Within r²SCAN, Cs2ZnPb (space group Cmcm) is found to have a volume per atom of 45.3 Å3/atom.